a free-standing (-111) film of 5 cation layers cut from monoclinic (P21/c) HfO2 (with 4 HF taken up on each face per 44 Å² cell) was studied in one-shot HSE06 on r2SCAN+rVV10 orbitals and geometries (remark: not checked against measurements), where its surface formation energy (mean of both faces, relative to the crystal and free HF at 0 K) equals -0.92 J/m², its energy measured from the monoclinic (P21/c) bulk and a reservoir of free HF at 0 K equals -250.7 meV per cation and its mean HF uptake energy per molecule, relative to the adsorbate-free film (negative if downhill) equals -1.395 eV.
Within transition-state theory on HSE06-D3(BJ)//r2SCAN+rVV10, the reaction O-H* + MoO2Cl2 → O-MoOCl2(OH)* at a full inhibitor layer of ethanol (bound by EtOH + OH* → C2H5O* + H2O; 4.7 per nm²), less one molecule per cell, on OH-terminated amorphous Ta2O5 (4.7 OH nm⁻²) (1.27 nm² supercell, gas pressure 10 Pa) (remark: not checked against measurements; one patch of a glass that a learned potential made; the product can fall back, so it assumes a further step that takes 1 s; the slab has a lower form; with estimated vibrations) is found to have a log10(net TOF / s⁻¹) at 250 °C, without competing reactions of -8.0, a log10(net TOF / s⁻¹) at 400 °C, without competing reactions of -9.3 and a log10(net TOF / s⁻¹) at 550 °C, without competing reactions of -10.1.
Within r2SCAN + defect scattering theory, germanium at the tantalum position in tantalum disilicide (#180) (remark: not checked against measurements) is found to have an isotropic average of the dilute-limit defect resistivity per at.% of 65.5 μΩ cm per at.%, a dilute-limit defect resistivity per at.% for current along a of 82.7 μΩ cm per at.% and a c-axis residual resistivity per atomic percent in the dilute limit of 30.9 μΩ cm per at.%.
Si–N bond cleavage in SiH(NH2)2–NHSiH3 (cluster model of H-rich nitride or polysilazane) by HF in aqueous solution (explicit solvation by 3 further H2O, 1 mol dm⁻³ etchant, by an associative mechanism) was studied in ωB97M-V/C-PCM//B3LYP-D4 (remark: this method missed its lab check; in ωB97M-V/SMD it lies below a neighboring minimum, so is no barrier from that side), where its Gibbs free energy change from the isolated reactants to the second transition state (hydrogen transfer) at 25 °C equals -3.5 kJ/mol and its free energy of the H-transfer transition state TS4 relative to the isolated reactants at 25 °C equals -20.4 kJ/mol.
Mercury at the gallium position in wurtzite gallium mononitride (#186) (energetically preferred configuration in each charge state) was studied in HSE (remark: not checked against measurements), where its minimum principal component of the elastic dipole tensor for q = 0 (positive = expansive) equals 8.8 eV, its intermediate eigenvalue of the elastic dipole tensor in charge state 0 (positive for lattice expansion) equals 13.4 eV and its largest eigenvalue of the defect force-dipole tensor at charge 0 (positive when the defect expands the lattice) equals 14.6 eV.
Al(CH3)F2 adsorbed on Al-terminated RuAl(100) was studied in detailed balance with unit sticking on RPBE//rev-vdW-DF2 (remark: the same calculation in rev-vdW-DF2 missed its lab check on binding energies), where its log10(k_des/s⁻¹) at 200 °C equals 0.1, its log10(k_des/s⁻¹) at 300 °C equals 3.2 and its log10(k_des/s⁻¹) at 400 °C equals 5.3.
Within scalar-relativistic r2SCAN, an isolated pair of neutral Ga and Ta atoms (lowest electronic state found, the interaction energy over the bare nuclei's repulsion) (remark: not checked against measurements; lacks spin-orbit coupling, which matters here) is found to have a screening function of the repulsive pair potential at 1 Å of 0.00513, a screening function of the repulsive pair potential at 1.1 Å of 0.00356, a screening function of the repulsive pair potential at 1.2 Å of 0.00247, a screening function of the repulsive pair potential at 1.3 Å of 0.00172, a screening function of the repulsive pair potential at 1.4 Å of 0.00118 and a screening function of the repulsive pair potential at 1.5 Å of 0.000804.
One hydrogen atom captured by a single vacancy in osmium (#194) (H neighboring 3 Os, incl. vacancy formation, μ_H from H2(g)) was studied in PBEsol on rescaled r2SCAN geometries (remark: not checked against measurements), where its energy of solution ΔE_sol (ZPE not included) equals 3.32 eV and its heat of solution with the ZPE correction calculated in r2SCAN equals 3.37 eV.
Within LAK, MgGa (#88) (r²SCAN geometry) is found to have a ballistic conductance per unit area across the (001) plane of 0.386 ×10¹⁵ S/m², a ballistic conductance per unit area across the (100) plane of 0.505 ×10¹⁵ S/m², a ballistic conductance per unit area across the (110) plane of 0.507 ×10¹⁵ S/m², a ballistic conductance per unit area across the (101) plane of 0.405 ×10¹⁵ S/m² and a ballistic conductance per unit area across the (111) plane of 0.417 ×10¹⁵ S/m².
Within PBEsol on HSE06 geometries, interstitial Ga in β-Ga2O3 (C2/m) (charge +2, spin 1/2, about Cs symmetry, nucleus: O with 3 Ga at 1.82 to 1.84 Å, 1.82 Å from the atom with the most spin) (remark: this charge is never the stable one) is found to have a Fermi contact hyperfine coupling a_iso of ¹⁷O of -79.0 MHz, a ¹⁷O anisotropic HFCC A_aniso (A∥ = A_iso + 2A_aniso) of -6.42 MHz, a ¹⁷O quadrupole coupling constant of 6.16 MHz and a local spin population from Voronoi analysis of 0.050 electrons.
*Mo(CH2CHCHCH2)2 + *O → *Mo(CH2CHCHCH2)(CH2CHCCH2) + *OH on Mo(110) was studied in optB88-vdW//rev-vdW-DF2 (remark: this method puts whole depositions too far uphill), where its reaction energy E_rxn, non-interacting separate adsorbates equals 0.84 eV.
tBuCOOH adsorbed on bare α-MoO3(010) (undissociated, 0.77 molecules/nm²) was studied in r2SCAN+rVV10, where its q_ads (Bader, net) equals 0.03 e and its adsorption-induced vacuum level shift equals -0.43 eV.
The anion-centered coherent twin boundary (CTB) on (111) in tantalum(IV) carbide (#225) was studied in r²SCAN (remark: not checked against measurements), where its fault energy per unit area equals 492 mJ/m².
An ordered monolayer of the carboxylic acid C11H5F17O2 (R-COOH → RCOO* + H*, R = 1H,1H,2H,2H-perfluorodecyl, H* on a surface anion) on clean Cu2O(111) surface (surface density 3.23 molecules per nm², 1 in each cell) was studied in r2SCAN+rVV10 on rev-vdW-DF2 geometries (remark: not checked against measurements; a non-stoichiometric surface may be more stable; includes a rearrangement of the surface), where its reaction energy per molecule relative to the uncoated surface and gas-phase molecules (negative = favorable) equals -2.49 eV.
A self-supporting film (orientation (111), thickness 1.07 nm) of nickel monoaluminide (#221) (13 atomic layers, Al-terminated on both sides, T = 300 K, transport along [10-1]) was studied in PBEsol on rescaled r2SCAN geometries (remark: not checked against measurements), where its width-normalized ballistic conductance at ΔEF = -0.2 eV equals 11.1 G₀/nm, its width-normalized ballistic conductance at ΔEF = -0.1 eV equals 10.3 G₀/nm, its width-normalized ballistic conductance at ΔEF = +0.1 eV equals 10.6 G₀/nm and its width-normalized ballistic conductance at ΔEF = +0.2 eV equals 11.6 G₀/nm.
An H atom (neighbours Ga at 1.66 Å (which has 3 O), Ga at 1.71 Å (4 O); nearest O at 2.46 and 2.63 Å) at an O vacancy holding one H (charge 0; as H on metal; the missing O was bonded to 3 Ga; nearest metals Ga at 1.8 Å, Ga at 1.9 Å, Ga at 2.2 Å, Ga at 3.3 Å and In at 3.9 Å) in amorphous indium-gallium oxide (1:5 In:Ga) was studied in r²SCAN (remark: a learned potential made the glass; the structure isn't a minimum in HSE06; this form is never the stable one in HSE06), where its local s spin magnetization inside the PAW sphere equals 0.003 electrons.
Within ωB97M-V//ωB97X-D3(BJ), the gas-phase dissociative ionization e⁻ + W(CO)5(CNMe) → W(CO)5 + CNMe⁺ + 2 e⁻ (CNMe: methyl isocyanide) (remark: not checked against measurements) is found to have a 0 K thermochemical threshold energy of 13.54 eV.
The reaction O-H* + HfI4 → O-HfI3* + HI on methyl-functionalized amorphous SiO2 (model of SiOCH) with 2.8 Si-CH3/nm² and 1.4 OH/nm² (1.45 nm² supercell) was studied in HSE06-D3(BJ)//r2SCAN+rVV10 (remark: not checked against measurements; one patch of a glass that a learned potential made; the slab may have a lower form), where its reaction energy to the adsorbed products, relative to the separated reactants equals -1.09 eV, its energy of the separated products relative to the separated reactants equals -0.56 eV, its overall reaction energy, separated reactants to separated products (annealed surface) equals -0.79 eV and its energy required to desorb the gaseous product equals 0.53 eV.
Nitrogen at the oxygen position next to an oxygen monovacancy in B1 magnesium monoxide (energetically preferred configuration in each charge state) was studied in HSE (remark: the supercell may bias an open shell's anisotropy; not checked against measurements), where its minimum principal component of the elastic dipole tensor for q = 0 (positive = expansive) equals 4.8 eV, its intermediate eigenvalue of the elastic dipole tensor in charge state 0 (positive for lattice expansion) equals 6.2 eV and its largest eigenvalue of the defect force-dipole tensor at charge 0 (positive when the defect expands the lattice) equals 6.6 eV.
Within HSE06 on r2SCAN geometries, an In atom (neighbours O at 2.08, 2.11, 2.12, 2.19 and 2.19 Å; nearest metal Ga at 2.97 Å; 2.96 Å from the defect) at an O vacancy (charge +1; the missing O was bonded to 1 In and 2 Ga; nearest metals Ga at 1.8 Å, In at 1.9 Å, Ga at 2.9 Å, In at 3.0 Å and Zn at 3.3 Å) in amorphous In-Ga-Zn-O (In:Ga:Zn = 4:2:3) (remark: a learned potential made the glass; this form is never the stable one in HSE06) is found to have a local s spin magnetization inside the PAW sphere of -0.002 electrons, a spin-up minus spin-down p occupancy of the atom's PAW sphere of -0.002 electrons and an atomic d spin population ρd within the PAW radius of 0.000 electrons.
Within scalar-relativistic r2SCAN, an isolated system of one neutral boron atom and one neutral krypton atom (lowest unrestricted SCF solution located) is found to have a number of excess majority-spin electrons at a distance of 2.6 Å of 1, a number of excess majority-spin electrons at a distance of 2.8 Å of 1 and a number of excess majority-spin electrons at a distance of 3 Å of 1.
The 12 O atoms (those within 4 Å of the defect) at an O vacancy (charge +2; the missing O was bonded to 1 Ga and 3 Zn; nearest metals Zn at 2.2 Å, Zn at 2.4 Å, Ga at 2.7 Å, Zn at 2.9 Å and In at 3.5 Å) in amorphous In-Ga-Zn-O (In:Ga:Zn = 1:2:1) was studied in r²SCAN (remark: not checked against measurements; a learned potential made the glass; without the cell's charged background, about 0.2 eV higher per unit of positive charge), where its mean O 1s ΔBE (initial state, same atoms, defective minus defect-free) equals 0.11 eV.
Within r²SCAN, an O atom (bonded to 2 In and 1 Ga; 3.65 Å from the defect) at interstitial H (charge +1; as a hydroxyl; nearest metals Ga at 2.5 Å, In at 2.6 Å, In at 2.8 Å, Zn at 2.8 Å and Ga at 2.8 Å) in amorphous InGaZnO4 (remark: such values missed their lab check; a learned potential made the glass) is found to have a ¹⁷O QCC (C_Q) of 5.05 MHz and an EFG asymmetry parameter η of 0.30.
Within PBEsol ΔSCF on r2SCAN+rVV10 geometries, a C atom (in CHF2; bonded to H and 2 F, and to Si of the surface) of reacted CF2 (turned into CHF2 (with H from the slab, on Si)) on fully H-covered 4H-SiC(0001) (one adatom on each surface Si site) (coverage 1.02 × 10¹⁴ cm⁻²) (remark: not checked against measurements; other products may be lower) is found to have a C 1s BE shift from C with 2 bonded F neighbors in CF2 vapor of -4.76 eV.